Calculated properties

We ran r2SCAN on one O atom captured by the Ti monovacancy in titanium diboride [P6/mmm, hexagonal] (O next to 2 B) and found that its closest O-B contact is 1.48 Å and its off-center displacement of O from the vacancy at the nearest ideal Ti site is 1.27 Å.